formula & system & functional & result \\
\hline
Sc_Al at the 180° domain wall parallel to (21-30) in hexagonal wurtzite AlN & IDB* wall with one kink per 2.5 unit cells, moving by kink propagation, q = 0, wall area per defect 123 Å² & r²SCAN+rVV10 & smallest Sc bond length, most stable domain-wall configuration 2.03 Å; Sc Bader charge at the energetically favoured wall site 1.89 e; distance from Sc to its nearest bonded neighbor in the preferred domain 2.04 Å; Sc Bader charge in the more stable domain 1.88 e \\
Sc_Ti at the 180° (100) domain wall in tetragonal PbTiO3 & under SrTiO3 epitaxial constraint on a and b, charge state -1, defect at (0.5, 0.5, 0.5) in paraelectric-cell coordinates, wall area per defect 65 Å² & r²SCAN+rVV10 & smallest Sc bond length, most stable domain-wall configuration 2.02 Å; Sc Bader charge at the energetically favoured wall site 2.09 e; distance from Sc to its nearest bonded neighbor in the preferred domain 1.98 Å; Sc Bader charge in the more stable domain 2.08 e \\
B in place of Al paired with Sc in place of Al at the 180° domain wall on (21-30) in wurtzite AlN & an IDB* with a kink every 2½ cells, whose step moves those kinks, charge 0, defect at (0.333, 0.667, 0) and (-0.333, 0.333, -0.5) of the non-polar parent's cell, one defect per 82 Å² of wall & r²SCAN+rVV10 & distance from Sc to its nearest bonded neighbor in the preferred domain 2.03 Å; Sc Bader charge in the more stable domain 1.89 e \\
Sc substituting for Hf at the 180° domain wall on (010) in ferroelectric orthorhombic (Pca2_1) HfO2 & unflipped tetragonal distortion, zero polar-layer shift across the wall, q = -1, defect at x = 0, y = 0, z = 0 of the nonpolar parent cell, areal density 1/(53 Å²) on the wall & r²SCAN+rVV10 & smallest Sc bond length, most stable domain-wall configuration 2.05 Å; Sc Bader charge at the energetically favoured wall site 2.13 e; distance from Sc to its nearest bonded neighbor in the preferred domain 2.05 Å; Sc Bader charge in the more stable domain 2.13 e \\